DFT results

crystal, symmetry, system, functional, E_f [eV]
CsRb3K2Bi2, P3m1, "neutral Cs-on-K antisite (next to 3 Bi, 3 Cs and 3 Rb), 32-atom cell, from the pure elements", PET-OMat-S (machine-learned potential), 0.2
BeCdZn2S4, R3m, "neutral interstitial Cu (Cu_{i}), pure-element reservoirs, 32-atom supercell", SevenNet-l3i5 (machine-learned potential), 1.0